At the r2SCAN+rVV10 level, orthorhombic BaSi2PN5 (space group P212121, No. 19) shows a computed bandgap of 4.28 eV.

At the HSE level, realgar (As4S4) (space group P21/c, No. 14) shows a computed bandgap of 2.54 eV. As measured, As4S4 (P21/c) has an optical gap of 2.4 eV (realgar, photoconductivity).

At the G0W0 with spin-orbit coupling level, Cd2TaN3 (space group Cmc21) shows a computed bandgap of 2.19 eV.

According to r²SCAN, tetragonal Pd3WTa4Se (space group P4/nmm, No. 129) has a computed bandgap of 0.00 eV.

According to HSE, tetragonal Au4MgCaO8 (space group I-4, No. 82) has a computed bandgap of 3.13 eV.

At the r2SCAN+rVV10 level, rhombohedral Mg3Sb2 (space group R-3c, No. 167) shows a computed bandgap of 0.29 eV. Experiment gives Mg3Sb2 (P-3m1) a band gap of 0.82 eV (0 K).

According to HSE, rhombohedral AlBeON (space group R3m, No. 160) has a computed bandgap of 5.45 eV.

According to r2SCAN+rVV10, Ba2AuP (space group Fm-3m) has a computed bandgap of 0.88 eV.

At the HSE level, Cu2Be13Te14 (space group R3m) shows a computed bandgap of 1.03 eV.

According to HSE, B2P2O7F2 (space group P-3) has a computed bandgap of 8.52 eV.

At the HSE level, orthorhombic B2CN2 (space group Pmn21, No. 31) shows a computed bandgap of 5.13 eV.

At the HSEsol level, WO3 (space group Aea2) shows a computed bandgap of 3.11 eV. As measured, WO3 (P21/c) has a band gap of 2.7 eV (n-type).

According to HSE, half-Heusler CoTiSb has a computed bandgap of 1.40 eV.

According to evGW0, rhombohedral Ga2MgSe2S2 (space group R-3m, No. 166) has a computed bandgap of 3.09 eV.

At the HSE level, tetrarooseveltite (BiAsO4) shows a computed bandgap of 4.38 eV.

According to HSEsol, rhombohedral Ta2ZnO6 (space group R3, No. 146) has a computed bandgap of 4.93 eV. When Ta2ZnO6 (Pbcn) is measured, the band gap is 4.36 eV.